Computed values

* a regular Ge-O bond near the interface of Al2O3 on Ge(001), 0.1 Å into the amorphous Al2O3 from interface 1, the upper (001) face of Ge against Al2O3, total charge 0, reaction: Ge-O + H2 → Ge-H + H-O: DFT (r2SCAN) (remark: one path at one site in one model; not checked against measurements) energy of the reaction-path starting point relative to the neutral site and H2 at infinite separation 0.09 eV, relative energy of the transition state (zero: separated neutral site and H2 gas molecule) 0.84 eV, EFS − E(site⁰) − E(H2, gas) 0.27 eV
* a-InGaO (In:Ga = 2:1), O atom (bonded to 1 In and 2 Ga; 2.75 Å from the defect) at an O vacancy holding one H (charge +1; as H on metal; the missing O was bonded to 1 In and 2 Ga; nearest metals Ga at 1.8 Å, Ga at 2.0 Å, In at 2.6 Å, In at 3.3 Å and In at 3.3 Å): HSE06 on r2SCAN geometries (remark: such values missed their lab check; a learned potential made the glass) ¹⁷O quadrupolar coupling constant C_Q 5.62 MHz
* a-InGaO (In:Ga = 1:2), O atom (bonded to 2 In and 2 Ga at 1.93 to 2.21 Å), undefected host, quenched structure no. 8: HSE06 on r2SCAN geometries (remark: such values missed their lab check; a learned potential made the glass) ¹⁷O quadrupolar coupling constant C_Q 1.39 MHz
* β-Si3N4, complex of N-site O and Si on the N site, charge -1, spin 1/2, on the N site with 3 Si at a mean 1.74 Å and the N site with 3 Si at a mean 1.74 Å, about C1 symmetry, nucleus: Si with 1 O at 1.66 Å, 2 N at 1.73 to 1.75 Å and 1 Si at 2.17 Å, 3.22 Å from the atom with the most spin: hybrid DFT (HSE06) (remark: the isotropic part lacks core polarization) ²⁹Si principal hyperfine coupling constant (smallest in magnitude) -24.6 MHz, ²⁹Si principal hyperfine coupling constant (intermediate in magnitude) -26.2 MHz, ²⁹Si A-tensor eigenvalue of greatest magnitude -36.2 MHz
* clean Ge(100)-p(2×2) with buckled dimers, C atom (in C4H10N; bonded to 3 H and C; one of 2 alike) of the adsorbed product of the step SiH2(NEt2)2 → SiH2(NEt2)* + NEt2*, θ = 0.78 nm⁻²: r2SCAN on r2SCAN+rVV10 geometries (remark: the product may have lower forms) C Bader charge (ground state) -0.02 e, QTAIM charge of C in the presence of the core hole, including the hole's charge -1.09 e, screening electrons gained by the adsorbate with the core hole (Bader count, which overstates charge transfer) 0.26
* amorphous In-Ga-Zn oxide (In:Ga:Zn = 2:3:1), In atom (bonded to 6 O at 2.11 to 2.39 Å), defect-free, quenched sample 8: HSE06 on r2SCAN geometries (remark: such values missed their lab check, which had only other elements; a learned potential made the glass; the sign means little, as η is near 1) ¹¹⁵In nuclear quadrupole coupling constant (C_Q) -153 MHz
* elementary step HCOOH* → COOH* + H* on CO-covered Ru(0001) with 5.9 preadsorbed CO per nm², supercell area of 1.02 nm²: r2SCAN+rVV10//rev-vdW-DF2 (remark: the same calculation in rev-vdW-DF2 missed its lab check on clean surfaces' barriers; the barrier may be too high, as the path starts above the reactants' lowest state; any barrier to entering the layer is left out) apparent activation barrier, referenced to the gas-phase reactant -0.84 eV
* GaP (gallium phosphide), complex of Ga-site Si and a vacant Ga site, charge 0, spin 1, about Cs symmetry, nucleus: P with 4 Ga at 2.36 to 2.38 Å, 3.85 Å from the atom with the most spin, mean of 2 alike: r2SCAN on HSE06 geometries spin-up minus spin-down electron count in the atom's Voronoi cell 0.045 electrons